First-principles data

crystal	space group	functional	result
PtSc2N2	I4/mmm	phonons alone in PBEsol, at 300 K	electronic mean free path ℓ at T = 300 K 34.5 nm
NaBi3O4I2	Amm2	DFT-HSE06	ΔEf -1.17 eV atom⁻¹
LiSrH2I	Cmcm	DFT-r2SCAN	highest zone-centre vibrational wavenumber excluding the longitudinal-optical (LO) shift 1096 cm⁻¹; strongest IR peak wavenumber 558 cm⁻¹; ratio of strongest-line to total infrared intensity (I_max/I_tot) 25 %; band strength A of the most intense infrared absorption 1576 km/mol per formula unit; total integrated infrared absorption intensity per unit volume 63.73 km/mol per Å³
LuSbTe	P4/nmm	DFT-r2SCAN	ΔEf -1.10 eV atom⁻¹